formula; space group; system; experiment; functional; remark; result
SrAg2S2; I4/mmm; -; -; DFT-PBEsol; -; cell volume per atom 20.5 Å³ per atom
LaSc2Ga3; P4/mmm; biaxial ε∥ = +1.6%, (001) plane; -; HISS; -; computed bandgap energy 0.00 eV
NaRhS2; P-3m1; -; -; AM05; -; computed bandgap energy 0.84 eV
SnPbSi2O8; P2/m; -; -; DFT-r2SCAN; -; bulk modulus 237 GPa
Ca4BiSeSI; I-4m2; -; -; DFT (LDA); -; ΘD (elastic) 278.0 K
Ga2Al2N3P; Cmm2; -; -; PET-OMat-S (machine-learned potential); -; lowest optical-branch frequency at the BZ center (negative for an imaginary mode) 140.5 1/cm
NaMgBN2; I-4m2; -0.75% uniaxial deformation along [001]; -; DFT-r2SCAN; -; static dielectric constant ε0 5.7
Mo2Ru; I4/mmm; -; -; revTPSS; -; "DOS within ~0.2 eV of EF 1.221 states/eV per atom; mean carrier speed at the Fermi energy 4.205 10⁵ m/s"
Cd3Zn3SeTe5; P3m1; +3% axial strain along [0001] at fixed cross-section; -; DFT-r2SCAN; -; "total energy per atom referenced to zero strain 7.518 meV/atom; stress along the uniaxial loading direction (positive for tension) 2.545 GPa"
YInTe2; R-3m; -; -; SOGGA; -; computed bandgap energy 0.00 eV
Ba5Ta4O15; P-3m1; -; optical gap 3.97 eV (hexagonal layered perovskite, powder, 298 K, UV-vis diffuse reflectance); DFT-HSE06; -; computed bandgap energy 4.65 eV
CaS3; Aea2; -1.5% biaxial strain in the (001) plane; -; DFT-PBEsol; doubtful; "one-third of the trace of the high-frequency dielectric tensor 7.025; static refractive index n(0) averaged over directions 2.650"
gamma′-GaSe; R-3m; -1.5% biaxial strain in the (0001) plane; -; rev-vdW-DF2; -; "total energy per atom referenced to zero strain 4.332 meV/atom; average in-plane normal stress (+ tensile, − compressive) -1.675 GPa"
V3P; Pm-3n; -; -; DFT-PBEsol; -; "isotropic shear modulus μ (Hill approximation) 136.7 GPa; polycrystalline Young's modulus (Hill) 342.5 GPa; single-crystal elastic constant C11 422.6 GPa; single-crystal elastic constant C12 135.1 GPa; single-crystal elastic constant C44 132.2 GPa; νH 0.253"
ZrWGe2Si2; C2/m; -; -; SOGGA; -; DOS within ~0.2 eV of EF 0.298 states/eV per atom
Mg3Ge2ZnO6; Pm; -; -; DFT-HSE06; -; computed bandgap energy 3.25 eV